r2SCAN+rVV10 predicts that C12H12NaO12Yb in C2221 has a saturation magnetization of 0.031 T.